First-principles data

r2SCAN+rVV10 gives a film of β-MoTe2(001) on YSF(0001) (remark: this method failed a lab check: work of separation) a work of separation of 0.251 J/m². r2SCAN+rVV10 predicts that a film of YP(100) on Ag2GeO3(001) has a shortest distance across of 2.11 Å and an interface dipole of -1.79 eV. r2SCAN+rVV10 predicts that P21 HfZrO4(001) [ferroelectric hafnia (100)] on I4/mmm Ba4As2O(001) has a work of separation of 1.08 J/m², a shortest distance across of 2.65 Å and an interface dipole of 1.89 eV. r2SCAN+rVV10 with HSE06 band edges predicts that ZnGa2O4(100) covered by LaP(100) has a valence offset (film less substrate) of 4.02 eV and a conduction offset (film less substrate) of -0.330 eV. r2SCAN+rVV10 gives Pm-3m LaPb3(100) on R-3m SrZrN2(10-14) a shortest distance across of 2.49 Å and an interface dipole of 1.10 eV. r2SCAN+rVV10 gives a film of CsAgO(100) on Cu2O(111) a work of separation of 0.836 J/m², a shortest distance across of 1.77 Å and an interface dipole of -2.26 eV. r2SCAN+rVV10 gives a film of Mo2GaC(10-10) on ZnTe(110) a shortest distance across of 2.52 Å and an interface dipole of -0.0378 eV. r2SCAN+rVV10 predicts that a film of SrTa2O6(101) on BaSe3(100) has a work of separation of 0.839 J/m², a shortest distance across of 2.61 Å and an interface dipole of -1.61 eV. r2SCAN meta-GGA predicts that HfTa3C4 (Pm-3m, no. 221) has a work of adhesion to Cu(001) by r2SCAN of 1.88 J/m² and a wetting ratio with Cu(001) by r2SCAN of 0.54. r2SCAN+rVV10 with HSE06 band edges gives F-43m BN(110) on Fm-3m RbH(100) a valence offset (film less substrate) of -3.47 eV and a conduction offset (film less substrate) of -1.58 eV. r2SCAN+rVV10 predicts that a film of Bi(01-12) on TaSi2(10-10) has a work of separation of 1.62 J/m², a shortest distance across of 2.75 Å and a contact potential of 0.0296 eV. r2SCAN+rVV10 with HSE06 band edges gives KNO3(11-20) covered by CdCl2(0001) a valence offset (film less substrate) of -1.22 eV and a conduction offset (film less substrate) of -1.41 eV.